According to r²SCAN+rVV10, half-Heusler ZrPdSn has a formation energy of -0.88 eV atom⁻¹.

According to r2SCAN, C1 Ge1 Pb2 [P3m1] has a formation energy of 0.98 eV atom⁻¹.

According to PET-OMat-S (machine-learned potential), Pb7 S8 Sn1 [Fm-3m] has a formation energy of -0.54 eV atom⁻¹.

According to HSE06, Ag2 Ru1 W1 [I-4m2] has a formation energy of 0.68 eV atom⁻¹.